Computed values

At the r²SCAN+rVV10 level, Bᵢ in orthorhombic Sb₂S₃ shows a Bader charge on B for defect charge state q = +3 of 1.58 e, a Bader charge on B for defect charge state q = +1 of 1.15 e and a Bader charge on B for defect charge state q = -1 of 1.18 e.